Relaxed structures from a DFT study of an O vacancy near the interface of Al2O3 on In0.5Ga0.5As(110)

They can include metastable forms and reference structures, such as a clean host or a free molecule. Learned potentials proposed many of the starting structures, and made any amorphous part.

A periodic cell (Al120As108Ga60H8In48O179), relaxed in HSE06:
523
Lattice="11.849 12.4576 0 -11.849 12.4576 0 0.4713 -0.3127 30.4117" pbc="T T T"
As 1.675 4.151 0.111
As 1.635 8.249 0.189
As -4.482 8.268 0.181
As 7.364 8.27 0.18
As 1.657 16.601 0.151
As 1.632 20.701 0.19
As -10.208 12.458 0.304
As 1.64 12.458 0.313
As -4.032 16.603 0.431
As 7.818 16.603 0.416
Ga 3.113 6.215 0.479
Ga 3.104 18.663 0.49
Ga -2.932 6.452 0.62
Ga -2.771 14.37 0.648
Ga 9.079 14.373 0.634
Ga -2.899 10.03 0.73
Ga 8.952 10.032 0.721
Ga -2.948 18.918 0.66
Ga -9.112 10.312 0.82
Ga 2.737 10.315 0.828
As -4.092 12.285 0.835
As 7.761 12.288 0.829
Ga -9.067 14.576 0.848
Ga 2.768 14.572 0.879
H -3.269 12.303 2.11
H 8.585 12.304 2.103
In 0.241 4.149 2.321
In 0.283 8.231 2.438
In 0.236 16.602 2.359
In 0.283 20.689 2.439
As -1.398 6.209 2.534
In -5.773 8.223 2.466
In 6.072 8.224 2.468
In -11.669 12.377 2.487
In 0.177 12.374 2.495
In -5.723 16.634 2.499
In 6.13 16.634 2.49
As -1.343 2.051 2.611
As 4.452 6.179 2.576
As -7.429 10.268 2.604
As -1.385 10.255 2.642
As 4.422 10.271 2.608
As -1.347 14.504 2.626
As -7.376 14.586 2.617
As 4.478 14.586 2.627
As 4.455 18.636 2.578
As -1.399 18.669 2.554
As -1.384 22.714 2.634
In -5.995 12.407 2.695
In 5.859 12.407 2.695
As 1.699 4.128 4.554
Ga -2.797 6.195 4.618
As 1.747 8.228 4.616
As -4.204 8.251 4.584
As 7.643 8.252 4.584
As -10.114 12.407 4.615
As 1.737 12.408 4.62
Ga -2.836 14.485 4.643
Ga 9.02 14.488 4.635
As -4.177 16.574 4.615
As 1.704 16.585 4.576
As 7.675 16.574 4.607
Ga -2.802 18.652 4.631
As 1.748 20.684 4.617
Ga 3.135 6.16 4.651
Ga -8.768 10.314 4.688
Ga -2.842 10.323 4.657
Ga 3.081 10.315 4.691
Ga 9.009 10.323 4.652
As -4.239 12.411 4.665
As 7.617 12.413 4.662
Ga -8.775 14.52 4.684
Ga 3.078 14.519 4.694
Ga 3.139 18.618 4.656
As -1.466 2.026 6.706
In 0.127 4.106 6.655
As -1.466 6.181 6.708
As 4.472 6.171 6.722
In -5.779 8.244 6.686
In 6.067 8.244 6.686
In 0.123 8.255 6.669
As -7.369 10.329 6.718
As -1.464 10.342 6.707
As 4.481 10.331 6.719
In -11.713 12.416 6.689
In 0.136 12.416 6.693
As -7.393 14.498 6.746
As -1.468 14.483 6.711
In -5.776 16.562 6.704
In 0.125 16.562 6.669
In 6.078 16.562 6.701
As -1.465 18.638 6.714
As 4.476 18.628 6.725
In 0.125 20.712 6.669
As -1.463 22.798 6.702
In -5.794 12.421 6.772
In 6.059 12.421 6.77
As 4.461 14.498 6.753
As 1.697 4.106 8.765
Ga -2.824 6.177 8.795
Ga 3.073 6.178 8.763
As -4.188 8.254 8.772
As 1.707 8.259 8.755
As 7.66 8.254 8.769
Ga -8.762 10.327 8.762
Ga -2.829 10.338 8.775
Ga 3.086 10.329 8.762
Ga 9.02 10.337 8.771
As -10.131 12.409 8.777
As -4.197 12.417 8.836
As 1.718 12.41 8.78
As 7.655 12.417 8.834
Ga -8.776 14.496 8.815
Ga -2.824 14.486 8.796
Ga 3.076 14.495 8.821
Ga 9.028 14.486 8.795
As -4.195 16.556 8.794
As 1.7 16.563 8.774
As 7.657 16.556 8.794
Ga -2.827 18.634 8.797
Ga 3.076 18.635 8.767
As 1.709 20.715 8.755
As 4.462 6.174 10.806
In -5.79 8.241 10.846
In 6.056 8.242 10.843
As -7.364 10.331 10.792
As -1.481 10.34 10.842
As 4.485 10.333 10.791
As 4.465 18.63 10.809
In 0.129 20.722 10.849
As -1.48 22.796 10.836
In 0.132 -0.046 10.865
As -1.47 2.032 10.878
In 0.135 4.097 10.878
As -1.461 6.177 10.881
In 0.128 8.266 10.851
In -5.81 12.431 10.908
In 0.132 12.412 10.868
In 6.041 12.431 10.906
As -7.412 14.491 10.898
As -1.471 14.489 10.877
As 4.441 14.492 10.903
In -5.801 16.554 10.869
In 0.135 16.553 10.883
In 6.054 16.554 10.873
As -1.461 18.634 10.879
Ga 8.916 10.356 12.846
As 1.762 4.099 12.944
Ga 3.11 6.181 12.862
As 7.61 8.233 12.948
As 1.755 8.267 12.899
Ga -8.686 10.327 12.863
Ga 3.162 10.33 12.861
Ga -2.933 10.355 12.852
As -10.098 12.375 12.932
As 1.75 12.377 12.936
Ga -2.869 14.49 12.94
Ga 8.984 14.491 12.945
As 1.764 16.556 12.946
Ga -2.853 18.631 12.943
Ga 3.113 18.637 12.865
As 1.757 20.722 12.897
Ga -2.849 6.176 12.95
As -4.239 8.233 12.954
As -4.265 12.448 13.013
As 7.587 12.45 13.011
Ga -8.74 14.463 13.01
Ga 3.113 14.463 13.016
As -4.245 16.571 12.98
As 7.608 16.572 12.987
As -1.388 2.058 14.946
In 0.103 8.331 14.936
As -1.58 10.294 14.866
As -7.266 10.396 14.879
As 4.586 10.401 14.873
In 0 12.348 14.882
In 11.851 12.349 14.879
As -1.391 14.516 14.936
In 0.097 20.784 14.926
As -1.578 22.752 14.857
In 0.193 4.112 15.031
As -1.414 6.182 14.995
As 4.375 6.173 14.976
In -5.846 8.218 15.045
In 6.002 8.221 15.037
In 0.192 16.567 15.029
As -1.417 18.635 14.983
As 4.376 18.626 14.981
As -7.396 14.459 15.148
In -5.863 16.55 15.072
In 5.995 16.549 15.085
As 4.454 14.461 15.155
In -5.612 12.457 15.312
In 6.239 12.46 15.309
Ga 2.608 6.45 16.698
Ga -8.832 10.293 16.736
Ga 3.03 10.309 16.737
Ga 2.603 18.904 16.699
Ga -2.914 10.277 16.944
Ga 8.935 10.278 16.932
As -10.226 12.363 16.92
As 1.618 12.364 16.923
As -3.967 16.341 16.936
Ga -2.838 6.056 17.009
Ga -9.045 14.486 17.023
Ga 2.801 14.483 17.028
As 7.892 16.335 16.952
Ga -2.838 18.513 16.994
As 1.384 8.489 17.143
As 1.366 20.935 17.137
As -4.28 8.09 17.179
As 7.57 8.091 17.167
Ga -2.343 14.307 17.211
Ga 9.53 14.295 17.234
As 1.48 4.25 17.325
As 1.474 16.703 17.327
As -4.031 12.462 17.444
As 7.821 12.461 17.44
H -7.887 10.387 18.009
H 3.987 10.428 18
H -4.74 16.445 18.232
H 7.113 16.444 18.244
O 3.578 6.622 18.339
O -1.522 9.96 18.313
O 3.577 19.084 18.337
O -1.519 22.424 18.298
O -1.091 2.784 18.441
O -1.106 15.219 18.431
O -1.899 17.976 18.839
O -1.895 5.527 18.866
O -8.454 13.899 18.902
O 3.388 13.897 18.907
Al -0.569 16.826 19.042
Al -0.553 4.391 19.065
O -1.407 12.881 19.101
O 10.465 12.899 19.068
O 4.977 16.506 19.149
Al -0.869 11.305 19.242
Al 10.987 11.314 19.221
O -6.865 16.505 19.15
Al -9.75 12.583 19.288
Al 2.089 12.578 19.294
Al 3.794 5.268 19.41
Al 3.79 17.73 19.412
Al 3.852 7.831 19.587
Al -4.816 8.432 19.631
Al 7.035 8.429 19.617
O -6.689 9.015 19.595
O 5.154 9.008 19.584
Al 3.859 20.295 19.58
Al -2.119 9.079 19.748
O -3.806 9.857 19.705
O 8.044 9.856 19.691
O 0.794 11.152 19.738
Al -2.114 21.544 19.734
O 0.799 23.615 19.734
Al -0.697 1.788 19.95
O -3.098 7.64 19.889
O -3.09 20.1 19.869
Al -0.712 14.236 19.954
Al -7.828 15.124 19.998
Al 4.009 15.126 20.003
O -5.583 11.549 20.086
O 6.259 11.549 20.072
O 2.78 4.067 20.235
O 2.777 16.53 20.24
Al -2.851 18.467 20.25
O 1.1 1.344 20.27
Al -2.855 6.009 20.274
Al 4.848 10.595 20.333
O -8.647 11.267 20.262
O 3.192 11.257 20.261
O 1.087 13.799 20.269
O 0.723 5.698 20.445
O 2.29 8.346 20.365
Al -6.994 10.598 20.353
O -5.914 14.739 20.426
O 5.922 14.743 20.436
Al -5.612 16.456 20.412
Al 6.227 16.46 20.413
O 0.731 18.166 20.446
O 2.299 20.817 20.354
O 4.523 6.484 20.525
O -4.503 17.823 20.538
O 4.523 18.948 20.522
Al 1.89 22.554 20.547
O -4.507 5.364 20.55
Al 1.88 10.086 20.553
O -0.916 3.586 20.722
O -0.576 8.509 20.698
O -0.931 16.04 20.707
O -0.568 20.977 20.682
O -1.786 10.693 20.798
O 10.066 10.711 20.774
Al -3.752 11.178 20.788
Al 8.089 11.182 20.768
Al -5.536 13.115 20.777
Al 6.301 13.114 20.768
Al 0.781 7.377 20.932
Al 0.795 19.846 20.919
O -3.81 12.96 21.135
O 8.031 12.964 21.115
O -5.158 7.933 21.404
O 6.695 7.932 21.39
Al 1.667 4.602 21.498
Al 1.662 17.068 21.5
Al 5.936 6.308 21.607
Al 5.928 18.768 21.613
O -1.185 13.648 21.712
O 10.663 13.645 21.694
O -8.305 14.587 21.681
O 3.524 14.585 21.682
Al 1.852 1.771 21.794
Al 1.83 14.231 21.795
O -2.031 5.909 21.904
O -6.402 16.947 21.929
O 5.434 16.952 21.927
O -2.017 18.372 21.866
Al -0.683 9.899 22.008
Al -0.671 22.386 21.982
O -6.873 10.17 22.127
O 4.969 10.165 22.106
O 5.214 12.849 22.074
O -6.616 12.856 22.09
Al -1.626 4.171 22.24
O 1.177 9.933 22.169
Al 9.005 13.849 22.227
Al -2.842 13.854 22.246
Al -1.631 16.637 22.231
O 1.188 22.404 22.161
O -4.096 10.466 22.418
O 7.749 10.467 22.398
O 1.139 3.186 22.52
Al 6.448 9.239 22.547
O 1.121 15.652 22.518
Al -5.395 9.236 22.567
O -3.107 15.588 22.613
O 8.744 15.582 22.602
O 2.629 5.424 22.724
O 0.56 7.057 22.746
O 2.617 17.884 22.735
O 0.572 19.54 22.731
O 1.398 12.948 22.969
O -10.441 12.951 22.966
Al -7.036 14.417 23.006
Al 4.801 14.411 22.995
Al -1.218 19.596 23.003
Al -1.227 7.101 23.065
Al -0.398 12.855 23.073
Al 11.462 12.867 23.057
O 5.194 6.583 23.173
O -1.431 8.83 23.238
Al 4.744 11.585 23.235
O 5.182 19.042 23.177
O -1.43 21.324 23.193
Al 4.327 5.016 23.345
O -0.822 11.211 23.309
O 11.037 11.229 23.296
Al -7.095 11.595 23.252
Al 4.314 17.476 23.347
O -0.693 4.372 23.716
Al 1.957 9.652 23.732
O -2.911 12.882 23.725
O 8.931 12.875 23.704
O -0.725 16.829 23.721
Al 1.959 22.113 23.728
O 2.892 8.174 23.831
O 2.891 20.634 23.849
Al 1.98 6.61 23.913
O -5.406 14.415 23.894
O 6.433 14.405 23.874
Al 1.963 19.071 23.926
Al -3.899 11.378 23.968
Al 7.943 11.372 23.95
O 4.264 15.86 24.045
O -8.657 10.897 24.144
O 3.199 10.884 24.139
Al -4.257 15.746 24.115
Al 7.572 15.741 24.089
O -7.583 15.863 24.055
O -5.699 8.702 24.198
O 6.134 8.718 24.181
O -5.598 11.678 24.202
O 6.243 11.67 24.181
O -7.764 13.182 24.17
O 4.08 13.176 24.165
Al 0.471 2.971 24.299
Al 0.456 15.44 24.3
O -0.678 1.548 24.366
Al 4.528 7.641 24.402
O -0.673 13.999 24.382
Al 4.528 20.095 24.417
Al -9.507 13.008 24.49
Al 2.334 13.02 24.489
Al -1.141 10.025 24.625
O 6.907 17.193 24.638
O -1.731 19.152 24.62
Al -1.136 22.489 24.6
O -1.716 6.625 24.719
O -4.928 17.196 24.66
O 3.601 6.02 24.91
O 0.692 9.68 24.929
O 3.592 18.476 24.918
O 0.69 22.138 24.919
O 2.055 2.226 24.961
O -2.982 10.28 24.973
O 8.862 10.271 24.955
O 2.054 14.691 24.96
Al -2.349 13.73 25.236
Al 9.49 13.722 25.208
Al -0.555 5.319 25.253
Al -5.856 13.121 25.277
Al 5.975 13.101 25.269
O 8.799 15.358 25.322
Al -0.62 17.784 25.261
O 0.933 6.391 25.388
O -3.034 15.366 25.355
O 0.9 18.847 25.396
Al -8.171 15.244 25.589
Al 3.685 15.243 25.58
O 0.235 3.826 25.867
Al -5.268 8.463 25.913
Al 6.55 8.495 25.9
O 7.699 12.913 25.945
O 0.236 16.291 25.857
Al -8.535 11.032 25.985
Al 3.323 11.036 25.975
O -9.807 12.257 26.048
O 2.047 12.257 26.043
O -4.14 12.923 25.963
O -4.285 6.973 26.103
O -7.01 8.147 26.137
O 4.818 8.165 26.122
O -4.33 19.455 26.073
Al -2.581 19.478 26.151
Al -2.519 6.904 26.306
O -6.927 11.466 26.312
O 4.933 11.475 26.299
O -6.844 14.259 26.342
O 5.006 14.256 26.334
Al -5.008 17.754 26.29
Al 6.841 17.757 26.266
O -1.077 10.315 26.393
O -1.081 22.773 26.373
Al 3.77 5.611 26.643
Al 3.775 18.063 26.647
O 2.969 3.992 26.742
O 2.984 16.441 26.74
O 2.526 9.717 26.824
Al 0.658 9.96 26.778
Al -2.87 10.083 26.793
Al 8.979 10.093 26.779
O -1.658 18.096 26.756
O 2.52 22.162 26.822
Al 0.649 22.405 26.771
O -4.714 9.797 26.923
O 7.132 9.811 26.913
O -1.77 13.867 26.884
O 10.056 13.853 26.86
O 5.36 5.423 27.072
Al 1.173 6.836 27.138
Al 8.941 15.479 27.115
O 5.368 17.872 27.065
Al 1.176 19.274 27.141
Al -2.874 15.497 27.158
Al 1.304 3.688 27.294
O -2.398 8.366 27.3
Al 1.314 16.125 27.253
O -2.403 20.821 27.272
O 2.892 6.965 27.433
O 2.894 19.418 27.432
Al 3.736 8.566 27.511
O -4.13 16.75 27.485
O 7.725 16.758 27.459
Al 3.74 21.017 27.51
O 0.313 8.298 27.591
O 0.298 20.733 27.581
Al -6.092 10.72 27.68
Al 5.757 10.731 27.679
Al -3.936 12.789 27.725
Al 7.912 12.79 27.707
O 0.918 1.985 27.82
Al -10.107 12.787 27.83
Al 1.758 12.78 27.828
O 0.941 14.433 27.822
O 0.675 5.299 27.908
O 0.736 17.726 27.946
O -2.783 11.46 27.979
O 0.499 11.465 27.963
O 9.064 11.463 27.968
O 0.49 23.919 27.958
Al -1.115 5.298 28.128
Al -6.894 13.657 28.082
Al 4.959 13.664 28.078
Al -0.797 1.886 28.205
O -1.481 3.557 28.185
O -8.471 13.023 28.241
O 3.395 13 28.241
Al -0.767 14.311 28.24
O -5.572 12.322 28.294
O 6.28 12.328 28.292
O -3.812 14.436 28.278
O 8.023 14.44 28.256
O -1.451 15.96 28.31
Al -0.999 17.663 28.343
O -7.114 9.577 28.474
O 4.742 9.579 28.467
Al -1.177 8.265 28.622
Al -1.191 20.712 28.611
Al -1.131 11.482 28.777
Al 10.711 11.492 28.77
Al 6.945 15.774 28.847
Al -4.902 15.762 28.86
O -6.419 15.009 29.032
O 5.427 15.024 29.019
O -1.367 6.6 29.3
O -1.342 19.062 29.339
O -1.261 9.82 29.493
O -1.155 13.165 29.498
O 10.677 13.194 29.47
O -1.274 22.276 29.472
H 4.665 5.927 29.745
H 4.647 18.358 29.748
